First-principles data

[r2SCAN] Ca2Ni2Al (Immm) (remark: metallic, and in good metals electrons carry most of the heat): Pugh's ratio B/G = 1.82, longitudinal speed of sound = 5.06 km/s, shear wave velocity = 2.85 km/s, Debye velocity = 3.17 km/s, Debye temperature = 349 K, minimum phonon thermal conductivity = 0.82 W/(m·K)
[r2SCAN] Hf2Cu3Au (P4mm) (remark: metallic, and in good metals electrons carry most of the heat): Pugh's ratio B/G = 3.63, longitudinal speed of sound = 4.01 km/s, shear wave velocity = 1.80 km/s, Debye velocity = 2.03 km/s, Debye temperature = 241 K, minimum phonon thermal conductivity = 0.67 W/(m·K)
[r2SCAN] AgSiF₆ (P1̄): Pugh's ratio B/G = 1.77, longitudinal speed of sound = 3.73 km/s, shear wave velocity = 2.12 km/s, Debye velocity = 2.35 km/s, Debye temperature = 306 K, minimum phonon thermal conductivity = 0.84 W/(m·K)
[r2SCAN] Sr₈PtSi₂O₁₄ (C2): Pugh's ratio B/G = 2.24, longitudinal speed of sound = 5.23 km/s, shear wave velocity = 2.76 km/s, Debye velocity = 3.09 km/s, Debye temperature = 376 K, minimum phonon thermal conductivity = 1.0 W/(m·K)
[r2SCAN] Er3NiSi3 (C2/m) (remark: metallic, and in good metals electrons carry most of the heat): Pugh's ratio B/G = 1.48, longitudinal speed of sound = 5.02 km/s, shear wave velocity = 2.99 km/s, Debye velocity = 3.31 km/s, Debye temperature = 370 K, minimum phonon thermal conductivity = 0.86 W/(m·K)
[r2SCAN] Cu₆GeMoS₈ (F4̄3m): Pugh's ratio B/G = 3.31, longitudinal speed of sound = 5.11 km/s, shear wave velocity = 2.37 km/s, Debye velocity = 2.67 km/s, Debye temperature = 303 K, minimum phonon thermal conductivity = 0.79 W/(m·K)
[r2SCAN] Ti₅Mn₄Pt (P4/mmm) (remark: metallic, and in good metals electrons carry most of the heat): Pugh's ratio B/G = 1.67, longitudinal speed of sound = 5.40 km/s, shear wave velocity = 3.12 km/s, Debye velocity = 3.46 km/s, Debye temperature = 429 K, minimum phonon thermal conductivity = 1.1 W/(m·K)
[r2SCAN] LaIr₂SnSb (P4/nmm) (remark: metallic, and in good metals electrons carry most of the heat): Pugh's ratio B/G = 3.25, longitudinal speed of sound = 4.15 km/s, shear wave velocity = 1.94 km/s, Debye velocity = 2.18 km/s, Debye temperature = 233 K, minimum phonon thermal conductivity = 0.57 W/(m·K)
[r2SCAN] La₃GaO (P4/mmm) (remark: metallic, and in good metals electrons carry most of the heat): Pugh's ratio B/G = 2.72, longitudinal speed of sound = 3.52 km/s, shear wave velocity = 1.75 km/s, Debye velocity = 1.96 km/s, Debye temperature = 202 K, minimum phonon thermal conductivity = 0.46 W/(m·K)
[r2SCAN] La₂Ir₂Pt₂P₃ (I4̄m2) (remark: metallic, and in good metals electrons carry most of the heat): Pugh's ratio B/G = 2.17, longitudinal speed of sound = 4.82 km/s, shear wave velocity = 2.58 km/s, Debye velocity = 2.88 km/s, Debye temperature = 325 K, minimum phonon thermal conductivity = 0.80 W/(m·K)
[r2SCAN+rVV10] La₃CuGeSe₇ (P6₃): Pugh's ratio B/G = 1.91, longitudinal speed of sound = 4.05 km/s, shear wave velocity = 2.25 km/s, Debye velocity = 2.51 km/s, Debye temperature = 253 K, minimum phonon thermal conductivity = 0.55 W/(m·K)
[r2SCAN] MgAg₅ (R32) (remark: metallic, and in good metals electrons carry most of the heat): Pugh's ratio B/G = 3.26, longitudinal speed of sound = 3.82 km/s, shear wave velocity = 1.78 km/s, Debye velocity = 2.01 km/s, Debye temperature = 231 K, minimum phonon thermal conductivity = 0.61 W/(m·K)
[r2SCAN+U] La3Co2ScO9 (P-3m1): Pugh's ratio B/G = 1.63, longitudinal speed of sound = 7.14 km/s, shear wave velocity = 4.15 km/s, Debye velocity = 4.60 km/s, Debye temperature = 606 K, minimum phonon thermal conductivity = 1.7 W/(m·K)
[r2SCAN] SnGe₄Se₅ (C2/m): Pugh's ratio B/G = 1.34, longitudinal speed of sound = 4.42 km/s, shear wave velocity = 2.71 km/s, Debye velocity = 2.99 km/s, Debye temperature = 312 K, minimum phonon thermal conductivity = 0.67 W/(m·K)
[r2SCAN] Hf₃S₄ (Cmmm) (remark: metallic, and in good metals electrons carry most of the heat): Pugh's ratio B/G = 2.08, longitudinal speed of sound = 4.71 km/s, shear wave velocity = 2.55 km/s, Debye velocity = 2.85 km/s, Debye temperature = 318 K, minimum phonon thermal conductivity = 0.77 W/(m·K)
[r2SCAN+rVV10] Ba₂AlS₄ (P2₁/m) (remark: metallic, and in good metals electrons carry most of the heat): Pugh's ratio B/G = 1.90, longitudinal speed of sound = 4.05 km/s, shear wave velocity = 2.25 km/s, Debye velocity = 2.51 km/s, Debye temperature = 251 K, minimum phonon thermal conductivity = 0.54 W/(m·K)